Simulation summary

Formula; Symmetry; Method; Magnetic moment [μB per atom]
TiAg5Hg; P21/m; r2SCAN; 0.00